compound; space group; system; functional; remark; result
Ag₂CaGe₂; I4/mmm, no. 139; -; r2SCAN; -; "axial strain εa (%) at a volume strain of 1% 0.39; Δc/c0 in percent at a ΔV/V0 of 1% 0.21"
Gd₂SCl₄; C2/c, no. 15; -; r2SCAN; -; V/N 24 Å3/atom
InGeO3; P-31m; at 300 K; r2SCAN; -; "median mean free path of heat-carrying phonons 210 nm; median vg (heat carriers) 3.1 km s⁻¹; median relaxation time τ of the heat carriers 64 ps"
cobaltomenite (CoSeO₃·2H₂O); -; -; r2SCAN+U; without LO-TO splitting; ω_max(Γ) 3563 cm^-1
VMnF₄; P2₁/c, no. 14; T = 300 K; r2SCAN+U; -; "κL along a in a single 100 nm grain 5.6 W m-1 K-1; b-axis lattice thermal conductivity of a single 100 nm grain 4.7 W m-1 K-1; lattice thermal conductivity along the c axis within a single 100 nm grain 6.0 W m-1 K-1"
geversite (platinum diantimonide); -; mobile holes (h⁺); HSE06 + spin-orbit coupling; -; "(S²σ/τ)_max at T = 300 K 34 ×10¹⁰ W/(m K² s); (S²σ/τ)_max at T = 600 K 83 ×10¹⁰ W/(m K² s); (S²σ/τ)_max at T = 900 K 110 ×10¹⁰ W/(m K² s)"
Cs3AlGe2O7; C2/c; -; r2SCAN; without LO-TO splitting; ω_max(Γ) 879 cm^-1
SrAsF₇; P-1, no. 2; mobile holes (h⁺); r2SCAN + spin-orbit coupling; -; "Seebeck coefficient S at T = 300 K and doping concentration 1e+18 cm⁻³ 704 μV/K; Seebeck coefficient S at T = 300 K and doping concentration 1e+19 cm⁻³ 505 μV/K; Seebeck coefficient S at T = 300 K and doping concentration 1e+20 cm⁻³ 305 μV/K; Seebeck coefficient S at T = 300 K and doping concentration 1e+21 cm⁻³ 89 μV/K"
Ag₂LaO₄; C2/c, no. 15; T = 600 K; r2SCAN; -; "cubic anharmonicity of the forces at classical thermal amplitudes as a percentage of the harmonic term 26; 100 × τ_4ph⁻¹/τ_total⁻¹ for heat-carrying modes 8; percentage of κ_lat carried by phonon coherences 8"
Zn2Mn(PO4)2; P21/c; at 600 K; r2SCAN+U; -; "κL along a in a single 100 nm grain 1.3 W m-1 K-1; b-axis lattice thermal conductivity of a single 100 nm grain 1.1 W m-1 K-1; lattice thermal conductivity along the c axis within a single 100 nm grain 1.3 W m-1 K-1"
ScTaCo2Sb2; Pmn21; electrons; r2SCAN + spin-orbit coupling; The undoped crystal's own electrons and holes change the coefficient by 10 μV/K or more up to 10¹⁹ per cm³ at 900 K, and the second set's often at heavier doping and lower temperature too. Those values hang on the gap, and on giving electrons and holes the same relaxation time. HSE06 gives these bands a gap of 1.21 eV; "(S²σ/τ)_max at T = 300 K 17 ×10¹⁰ W/(m K² s); (S²σ/τ)_max at T = 600 K 42 ×10¹⁰ W/(m K² s); (S²σ/τ)_max at T = 900 K 60 ×10¹⁰ W/(m K² s)"
calcium zirconium oxide; R3c, no. 161; T = 300 K; r2SCAN; -; "cubic anharmonicity of the forces at classical thermal amplitudes as a percentage of the harmonic term 15; 100 × τ_4ph⁻¹/τ_total⁻¹ for heat-carrying modes 4; percentage of κ_lat carried by phonon coherences 5"
MoMg₃N₃; Cmcm, no. 63; -; r2SCAN; -; "phonon free energy at 50 K 68 meV atom⁻¹; phonon free energy at 100 K 67 meV atom⁻¹; phonon free energy at 200 K 60 meV atom⁻¹; phonon free energy at 298 K 45 meV atom⁻¹; phonon free energy at 600 K -35 meV atom⁻¹; phonon free energy at 1000 K -196 meV atom⁻¹"
Rh₅Sr₂B₄; Fmmm, no. 69; -; r2SCAN; -; "rms vibrational amplitude of strontium along a single axis at T = 298 K 0.080 angstrom; rms vibrational amplitude of rhodium along a single axis at T = 298 K 0.063 angstrom; rms vibrational amplitude of boron along a single axis at T = 298 K 0.078 angstrom"
Cu₈O₇; Cm, no. 8; T = 600 K; r2SCAN; -; "median mean free path of heat-carrying phonons 19 nm; median vg (heat carriers) 3.2 km s⁻¹; median relaxation time τ of the heat carriers 5.7 ps"
Hg2ZnSe3; Cc; -; r2SCAN+rVV10; -; "mean vibrational wavenumber of the Hg sublattice 58 cm^-1; mean vibrational wavenumber of the Zn sublattice 142 cm^-1; mean vibrational wavenumber of the Se sublattice 151 cm^-1"